Computed values

* aqueous [LaF6]³⁻ ion, octahedrally coordinated, singlet spin state: B3LYP-D4/C-PCM with no outer waters maximum harmonic frequency ω_max 347 cm⁻¹
* aqueous [Sb(HO2)(OH)5]⁻, octahedral, singlet, ligand bound by 1 O, protonated at O; ligand, in any protonation state: peroxide: B3LYP-D4/C-PCM with no outer waters maximum harmonic frequency ω_max 3778 cm⁻¹
* [Ru(C3H2O4)(H2O)4] species in an aqueous medium, octahedral, singlet, ligand bound by 2 carboxyl O; ligand, in any protonation state: malonate: B3LYP-D4/C-PCM with no outer waters maximum harmonic frequency ω_max 3809 cm⁻¹
* [Ba(NH3)(H2O)8]2+ (solvent: water), capped square antiprismatic, singlet: B3LYP-D4/C-PCM with no outer waters maximum harmonic frequency ω_max 3852 cm⁻¹